Simulation summary

[r²SCAN] Mg8Zn3GaSe12 (Cm), (010) surface: surface energy γ = 0.45 J/m²
[r2SCAN+rVV10] KNbSe2 (potassium niobium selenide) (Cm, no. 8), (11-1) face: surface energy γ = 0.52 J/m²
[r2SCAN+rVV10] Li16Zn8Al16Se39 (lithium zinc aluminum selenide) (P1, no. 1), (101) face: surface energy γ = 0.68 J/m²
[r²SCAN] Hf2Ni2AlSb (I-42d), (112) surface, no spin (remark: may be polar): surface energy γ = 1.93 J/m²
[r²SCAN] Ba3InN (barium indium nitride) (Pm-3m, no. 221), (221) face: surface energy γ = 0.33 J/m²
[r²SCAN] Nb-Zn-Al compound Nb10ZnAl4 (I4/m, no. 87), (112) face: surface energy γ = 2.14 J/m²
[r²SCAN] Ta-Ir-Al compound Ta3IrAl2 (P6/mmm, no. 191), (21-30) face: surface energy γ = 2.44 J/m²
[r2SCAN+U+rVV10] Ni(NO3)2 (R-3, no. 148), (02-21) face: surface energy γ = 0.09 J/m²
[r²SCAN] Ti3BeGe4Sb2 (P4/nmm, no. 129), (116) face: surface energy γ = 1.07 J/m²
[r²SCAN] Y11AgNb3ReO28 (P1, no. 1), (01-1) face: surface energy γ = 0.83 J/m²
[r²SCAN] AlSb (aluminum antimonide) (P6_3mc, no. 186), (11-20) face: surface energy γ = 0.62 J/m²
[r2SCAN+rVV10] chalcopyrite LiInTe2 (I-42d), (101) surface: surface energy γ = 0.45 J/m²
[r²SCAN] Bi5Nb3O16 (bismuth niobium oxide) (P2, no. 3), (001) face, same facet, different termination: surface energy γ = 1.38 J/m²
[r2SCAN+rVV10] KTa3O8 (potassium tantalum oxide) (Cmcm, no. 63), (010) face: surface energy γ = 0.31 J/m²
[r²SCAN] Sr2ScAlO5 (strontium scandium aluminum oxide) (Ima2, no. 46), (010) face: surface energy γ = 1.42 J/m²
[r²SCAN] double perovskite LiSr2OsO6, (100) face: surface energy γ = 0.75 J/m²
[r²SCAN] Li-Pt-Cu compound LiPt5Cu3 (P-31m, no. 162), (2-1-13) face: surface energy γ = 1.74 J/m²
[r2SCAN+rVV10] η-TiNi3 (P63/mmc), (10-10) surface, no spin: surface energy γ = 2.98 J/m²
[r²SCAN] Y2Ni2O7 (yttrium nickel oxide) (Fd-3m, no. 227), (110) face, spin-unpolarized (remark: may be polar): surface energy γ = 1.51 J/m²
[r2SCAN+rVV10] Au2SiS3 (C222, no. 21), (010) face: surface energy γ = 0.36 J/m²
[r²SCAN] AgScBr4 (silver scandium bromide) (Cmmm, no. 65), (100) face: surface energy γ = 0.06 J/m²
[r²SCAN] Sc-Mg-Cu compound Sc3MgCu8 (P3m1, no. 156), (01-13) face: surface energy γ = 1.59 J/m²
[r2SCAN+rVV10] Cd14GeTe16 (Pmm2, no. 25), (100) face (remark: may be polar): surface energy γ = 0.46 J/m²
[r²SCAN] MnGaN2 (I-42d), (111) surface: surface energy γ = 1.51 J/m²
[r²SCAN] Ca3CrN3 (calcium chromium nitride) (P6_3/m, no. 176), (10-12) face, spin-unpolarized: surface energy γ = 1.00 J/m²
[r2SCAN+rVV10] Na3Mg4CdOF11 (Pm, no. 6), (010) face: surface energy γ = 0.76 J/m²
[r²SCAN] Ba2Zr2TiO8 (Cm), (100) surface: surface energy γ = 1.08 J/m²
[r²SCAN] Be2AlCN (P63cm), (10-10) surface: surface energy γ = 2.16 J/m²
[r²SCAN] Ag-Cd-Al compound Ag4Cd2Al3 (P6_3/mmc, no. 194), (0001) face: surface energy γ = 0.48 J/m²
[r²SCAN] V-W compound V2W (P-3m1, no. 164), (10-10) face: surface energy γ = 2.84 J/m²
[r²SCAN] Sr7Sn23Sb2O32 (P1, no. 1), (120) face (remark: may be polar): surface energy γ = 0.38 J/m²
[r²SCAN] Li6MgTe4 (lithium magnesium telluride) (P6_3mc, no. 186), (21-30) face: surface energy γ = 0.25 J/m²